Simulation summary

We ran r2SCAN+rVV10 on Ag1 Cl4 Sb1 (C2/c) and found that its volume per atom is 26.1 A^3/atom.